DFT results

cementite (Fe3C) | r2SCAN with spin-orbit coupling, self-consistent | MCA constant K from self-consistent r2SCAN calculations: 0.30 MJ/m³ | self-consistent r2SCAN magnetic anisotropy energy per magnetic atom: 0.0241 meV
Co2B (I4/mcm) | r2SCAN with spin-orbit coupling, self-consistent | MCA constant K from self-consistent r2SCAN calculations: -2.09 MJ/m³ | self-consistent r2SCAN magnetic anisotropy energy per magnetic atom: -0.168 meV